Within DFT-PBEsol, MgSe2Zn(11-20) surface (space group P3m1) (10.2 Å thick layer) is found to have an average nearest-neighbor distance of 2.445 Å, a slab thickness d between the centres of the outermost atoms of 8.676 Å and a minimum distance between any two atoms of 2.364 Å. Within DFT-PBE, TaW(1 0 0) surface (space group Cmmm) (6.5 Å thick layer) is found to have an average nearest-neighbor distance of 2.664 Å, a slab thickness d between the centres of the outermost atoms of 4.726 Å and a minimum distance between any two atoms of 2.652 Å.